The (114) facet of Ti4ZnAl11 (P4/mmm) was studied in r2SCAN meta-GGA, where its work function Φ equals 4.50 eV.